Simulation summary

CH3C(CH3)NCCHN* dissociation to CH3C(CH2)NCCHN* + H* on the CoAl(110) surface exposing both Al and Co
functional: r2SCAN+rVV10//rev-vdW-DF2
remark: the same calculation in rev-vdW-DF2 missed its lab check; the energy of spin polarization is rev-vdW-DF2's; the slab's lower magnetic state isn't used
activation energy (Ea) relative to the adsorbed reactant state: 0.82 eV

gas-phase reaction Ga(OtBu) → Ga + OtBu
functional: ωB97M-V//PBE0-D3(BJ)
remark: not checked against measurements
bond dissociation enthalpy at 298 K: 399.1 kJ mol⁻¹
ΔGr at 298 K and 1 bar: 365 kJ mol⁻¹
ΔGr at 500 K and 1 bar: 339 kJ mol⁻¹
ΔGr at 700 K and 1 bar: 312 kJ mol⁻¹

Ca adatom on free-standing 1L 1H-WS2 with a V_W + 3V_S defect complex of adjacent sites, cut from the upper face, adsorbed from above
functional: r2SCAN+rVV10
Ca Bader charge: 1.42 e
atomic moment of calcium by Hirshfeld analysis: 0.00 μ_B
total spin magnetic moment: 0 μ_B
minimum Ca–S distance: 2.55 Å
minimum Ca–W distance: 3.10 Å

gaseous CH3N(CH3)CHO, at 10 Pa with 100 Pa N2 as the bath gas
functional: unimolecular rate theory on PBE0-D3(BJ)
remark: the same calculation in ωB97M-V missed its lab check on main-group rates; faster routes may be missing
common logarithm of the total one-step unimolecular decomposition rate constant, in s⁻¹, at 100 °C: -33.9
common logarithm of the total one-step unimolecular decomposition rate constant, in s⁻¹, at 200 °C: -23.7
common logarithm of the total one-step unimolecular decomposition rate constant, in s⁻¹, at 300 °C: -16.9
common logarithm of the total one-step unimolecular decomposition rate constant, in s⁻¹, at 400 °C: -11.9
temperature at which the overall one-step unimolecular dissociation rate reaches 0.01 s⁻¹: 745 °C